We ran PBEsol on ZrGe2N4 [R3m, rhombohedral] (uniaxial ε_[0001] = +3%, ε⊥ = 0) and found that its axial stress under uniaxial loading (tensile positive) is 6.295 GPa.
We ran PBEsol on Pb3S2Se [Immm, orthorhombic] (-0.75% uniaxial deformation along [100]) and found that its longest Pb–X distance (X = first-shell neighbor) is 3.036 Å and its average Poisson strain is 0.243 %.
We ran PBEsol on GaMn3Li2O8 [R-3m, rhombohedral] (+1.5% shear, axes [11-20] and [0001]) and found that its magnetic moment is 0.57 μ_B/atom.
We ran RPBE on CoRuMo2Si2 [Pmmm, orthorhombic] ((001)-plane biaxial strain: +2.4%) and found that its computed band-gap energy is 0.00 eV.